Computed values

Formula, System, Functional, Remark, Isotropic ¹⁴N hyperfine coupling a [MHz], Axial ¹⁴N hyperfine coupling b (A∥ = a + 2b) [MHz], Quadrupole coupling eQVzz/h of ¹⁴N [MHz], Net spin on the atom (in its Voronoi cell) [electrons]
beta-silicon nitride, "defect pair of a B atom occupying a Si lattice site and a H interstitial (B_Si–H_i), charge -1, spin 1/2, about C1 symmetry, nucleus: N with 3 Si at 1.73 to 1.74 Å, 2.5 Å from the atom with the most spin", PBEsol on HSE06 geometries, this charge is never the stable one, 3.40, 2.35, -2.18, 0.040